Computed values

Task: estimate the r2SCAN+rVV10 result for the etch step (*O)3SiBr + H2O(g) → (*O)3Si(OH) + HBr(g) (H2O replacing Br) on α-cristobalite SiO2(101) at a single-silanol coverage of 4.9 groups/nm² (1.63 nm² slab model).
Answer: Si-O distance at the transition state (a bond that the reaction forms) 1.97 Å, Br-H distance at the transition state (a bond that the reaction forms) 2.51 Å, O-H distance at the transition state (a bond that the reaction breaks) 0.97 Å and Si-Br distance at the transition state (a bond that the reaction breaks) 2.35 Å

Q: What does ωB97M-V/C-PCM//B3LYP-D4 give for H3O⁺-assisted hydrolysis of Ga(OH)2(H2O)–AsH2 (a cluster mimicking GaAs) at the Ga–As bond in water (extra explicit H2O: 3, etchant: 1 mol/L, reaction type: hydrolysis) (remark: this method missed its lab check; in ωB97M-V/SMD it lies below a neighboring minimum, so is no barrier from that side; includes the metal's uptake of water; the metal may hold too few waters)?
A: The Gibbs energy of the second transition state relative to the separated reactants (Ga-As breaks, 25 °C) is 11.2 kJ/mol.

Q: What does r²SCAN give for an O atom (bonded to 1 In and 3 Zn; to 1 Ga and 2 Zn without the defect; 2.50 Å from the defect) at interstitial H (charge -1; as H on metal; nearest metals Ga at 1.6 Å, Zn at 1.8 Å, Zn at 2.9 Å, Ga at 3.1 Å and Zn at 3.5 Å) in amorphous InGaZnO4 (remark: such values missed their lab check; a learned potential made the glass; usually not the lowest form at this charge; includes a lasting rearrangement of the glass; the sign means little, as η is near 1)?
A: The quadrupole coupling C_Q of ¹⁷O is -2.84 MHz and the field-gradient asymmetry η is 0.94.

Task: estimate the r2SCAN+rVV10 result for the etch step *AlCl + HCl(g) → *AlCl-Cl + H (on 1 N) (HCl splitting its H-Cl bond; once the site has reacted with 1 HCl) on bare AlN(10-10) (0.93 nm² cell) (remark: the saddle covers only a later part of the step).
Answer: Al-Cl distance at the transition state (a bond that the reaction forms) 2.53 Å and Cl-H distance at the transition state (a bond that the reaction breaks) 2.95 Å

Q: What does transition-state theory on PBEsol with r2SCAN+rVV10's prefactor give for isolated Cu(ads) at step B (triangular microfacet) of Ir(111) (remark: the same calculation in r2SCAN+rVV10 missed its lab check on barriers)?
A: The rate per path of descending the step by a hop (25 °C) is 340000 s⁻¹, the rate per path of descending the step by a hop (100 °C) is 8e+06 s⁻¹, the rate per path of descending the step by a hop (250 °C) is 2.9e+08 s⁻¹ and the rate per path of descending the step by a hop (400 °C) is 2.2e+09 s⁻¹.

Task: estimate the HSE result for F-for-Se substitution in a freestanding 2H-phase MoSe2 monolayer (remark: a charge is only barely stable).
Answer: highest stable charge 1 e and lowest stable charge -1 e

Q: What does LC-ωPBE-D3(BJ)/SMD//B3LYP-D4 with no outer waters give for the binding of C2H7NO to [Ru(C2H7NO)(H2O)4]³⁺ in water to give [Ru(C2H7NO)2(H2O)2]³⁺ and 2 H2O (ligand, in any protonation state: ethanolamine) (remark: the same calculation in ωB97M-V/SMD missed its lab check; the method's mean absolute error on like measurements is 8.8 log units)?
A: The log10 of the binding constant at 25 °C is 15.4.

Q: What does PBEsol + transition-state theory with r2SCAN vibrations give for Zr(i) in Zr2Si (space group I4/mcm, tetragonal) (remark: the same calculation in r2SCAN missed its lab check on diffusion in compounds; a lower path may exist)?
A: The log10 of the defect's own diffusion coefficient in cm²/s at 300 °C (in the basal plane) is -4.6.

Task: estimate the transition-state theory on CCSD(T)//PBE0-D3(BJ) result for the gas-phase reaction Ti(NiPr2)(OMe)3 → Ti(NHiPr)(OMe)3 + propene (remark: not checked against measurements).
Answer: log10 of the high-pressure rate constant in s⁻¹ (200 °C) -18.6, log10 of the high-pressure rate constant in s⁻¹ (300 °C) -13.1 and log10 of the high-pressure rate constant in s⁻¹ (400 °C) -9.2

Task: estimate the r2SCAN+rVV10//rev-vdW-DF2 result for CoCp(CO)2 adsorbed on Co/Si-terminated CoSi2(110) (remark: the same calculation in rev-vdW-DF2 missed its lab check).
Answer: adsorption energy (negative if bound) -2.11 eV and formation energy (against Co(s), CH4(g), H2O(g) and H2(g)) 9.11 eV

Q: What does RPBE give for the Σ21 (4-21)[11-2] symmetric tilt grain boundary in rock-salt ZrN (remark: not checked against measurements)?
A: The work of separation is 2.02 J/m².

Q: What does HSE give for the Cu(Zn)–H(i) complex in ZnO (charge +1, spin 1/2, about Cs symmetry, nucleus: H with 1 O at 0.96 Å and 1 Cu at 1.99 Å, part of the defect, 1.99 Å from the atom with the most spin)?
A: The principal ¹H hyperfine value (smallest in size) is -4.58 MHz, the principal ¹H hyperfine value (middle in size) is -5.27 MHz and the principal ¹H hyperfine value (largest in size) is 12.8 MHz.